## Li₃Pt₂ (No. 166)
r2SCAN results
net magnetic moment: 0.0 μB/atom

## PdB (Fm-3m)
r2SCAN results
net magnetic moment: 0.0 μB/atom

## CsGeBrCl₂ (No. 8)
r2SCAN+rVV10 results
net magnetic moment: 0.0 μB/atom

## K2MoSe4 (Pnma)
r2SCAN+rVV10 results
net magnetic moment: 0.0 μB/atom

## ordered Ge₀.₅Si₀.₅S₂ (No. 82)
r2SCAN+D4 results
net magnetic moment: 0.0 μB/atom

## cuprous chromite (No. 141)
r2SCAN+U results
net magnetic moment: 0.0 μB/atom

## Li2CdO2 (P-4m2)
r2SCAN+D4 results
net magnetic moment: 0.0 μB/atom

## La₄CH₂Br₂ (No. 166)
r2SCAN results
net magnetic moment: 0.0 μB/atom

## Li₂FeTeO₆ (No. 2)
r2SCAN+U results
net magnetic moment: 0.0 μB/atom

## ZnSb2 (C2221)
r2SCAN+rVV10 results
net magnetic moment: 0.0 μB/atom

## Y₄Ir₃ (No. 220)
PBE results
net magnetic moment: 0.0 μB/atom

## chromium(II) selenide (No. 131)
r2SCAN+rVV10 results
net magnetic moment: 2.0 μB/atom

## CuBr (Fm-3m)
r2SCAN+rVV10 results
net magnetic moment: 0.0 μB/atom

## Ra₃Au₂ (No. 166)
r2SCAN results
net magnetic moment: 0.0 μB/atom

## NaLiBe₂F₆ (No. 15)
r2SCAN results
net magnetic moment: 0.0 μB/atom

## ReBe3 (Pm-3m)
r2SCAN results
net magnetic moment: 0.0 μB/atom